Simulation summary

SevenNet-0 (machine-learned potential) gives hcp Cu ((0001) biaxial strain, ε = -0.8%) (remark: without LO-TO splitting) a highest optical phonon frequency at Γ of 236 cm-1.